tetragonal germanium dioxide, W-for-Ge substitution (WGe), 1×10²⁰ defects per cm³ in the +1 charge state, 1 unpaired spin each, without phonon-carrier scattering, isotropic average; r2SCAN + T-matrix and Boltzmann transport (remark: this method missed its lab check on dopants that give free carriers; leaves out scattering by the defect's spin or reorientation); κ$_L$ (300 K, defect mass perturbation only): 41.2 W/m·K